DFT results

[LAK on r2SCAN geometries] InGaZnO4 in the amorphous state, O atom (bonded to 1 In, 1 Ga and 1 Zn; 2.67 Å from the defect) at an O vacancy holding one H (charge +1; as H on metal; the missing O was bonded to 3 In and 1 Zn; nearest metals In at 2.1 Å, In at 2.3 Å, In at 2.4 Å, Zn at 2.4 Å and Zn at 3.0 Å) (remark: such values missed their lab check; a learned potential made the glass): ¹⁷O quadrupolar coupling constant C_Q = 3.09 MHz